Task: estimate the PBE result for delta-WN (+2.4% uniaxial strain along [1-100]).
Answer: lowest optical phonon at the zone centre (negative if imaginary) 429.7 cm⁻¹

Task: estimate the PBE result for NiCoB2 [Pmn21, no. 31] (-1% uniaxial strain along [100]).
Answer: volume 7.9 Å³ per atom

Q: What does LDA give for HfN [P63/mmc, no. 194] (-2% biaxial strain in the (0001) plane) (remark: doubtful)?
A: The mean Fermi velocity is 5.158 10⁵ m/s.

Q: What does PBEsol give for ordered Cd0.5Zn0.5O [P-4m2, no. 115] (+0.75% uniaxial strain along [100])?
A: The volume is 13.9 Å³ per atom.

Task: estimate the PBE result for TiBi2ScO6 [R3, no. 146].
Answer: density of states within about 0.2 eV of the Fermi level 0.240 states/eV per atom

Task: estimate the LDA result for Co6TiSi2Ge4 [P-6m2, no. 187].
Answer: volume 11.8 Å³ per atom

Task: estimate the PBEsol result for SnGe2Se3 [P-3m1] (+3% biaxial strain in the (0001) plane).
Answer: lattice constant a 4.140 Å, lattice constant c 9.615 Å, density 5.829 g/cm³, mean distance to the nearest neighbour 2.857 Å, shortest distance from Sn to its first shell of neighbours 2.966 Å and longest distance from Sn to its first shell of neighbours 2.966 Å

Task: estimate the r2SCAN result for RhFe3N [Pm-3m, no. 221] (-0.8% biaxial strain in the (111) plane).
Answer: calculated band gap 0.00 eV